Within r2SCAN meta-GGA, a two-dimensional crystal of titanium disulfide (on the lattice of TiSe2) is found to have a calculated band gap of 0.74 eV.
YAlS3 (Imma, no. 74) was studied in HSE06@PBE, where its calculated band gap equals 2.19 eV.